DFT results

According to the study of a defect (r2SCAN+rVV10, against HSE06's band edges, with one trapped carrier's self-interaction removed), P on S's site in CdZnBe3S5 (space group P1) has an E_form (mid-gap Fermi level, growth conditions favoring the defect) of 0.87 eV.
At the the study of a defect (r2SCAN, against HSE06's band edges) level, Mg replacing Sc (Mg_Sc) in LaScS3 (space group Pnma) shows an E_form (mid-gap Fermi level, growth conditions favoring the defect) of 0.51 eV.
At the the study of a defect (r2SCAN, against HSE06's band edges, with one trapped carrier's self-interaction removed) level, P replacing S (P_S) in Zn2BeS3 (space group Cmc2_1) shows an E_form (mid-gap Fermi level, growth conditions favoring the defect) of 0.45 eV.
At the the study of a defect (r2SCAN, against HSE06's band edges) level, P on S's site in LaScSeS2 (space group Pnma) shows an E_form (mid-gap Fermi level, growth conditions favoring the defect) of 1.00 eV.
At the the study of a defect (r2SCAN+rVV10, against HSE06's band edges) level, Mg replacing Al (Mg_Al) in Be2AlSbTe2 (space group Cc) shows an E_form (mid-gap Fermi level, growth conditions favoring the defect) of 0.50 eV.
According to the study of a defect (r2SCAN, against HSE06's band edges, with one trapped carrier's self-interaction removed), Si replacing vanadium (Si_V) in tetragonal zircon bismuth vanadium tetraoxide has an E_form (mid-gap Fermi level, growth conditions favoring the defect) of 0.36 eV.
According to the study of a defect (r2SCAN, against HSE06's band edges), a H interstitial (H_i) in Cu2GaAlTe4 (space group I-4) has an E_form (mid-gap Fermi level, growth conditions favoring the defect) of 1.85 eV.
At the the study of a defect (r2SCAN, against HSE06's band edges) level, Al on Ti's site in Ti3O3N2 (space group Amm2) shows an E_form (mid-gap Fermi level, growth conditions favoring the defect) of 1.68 eV.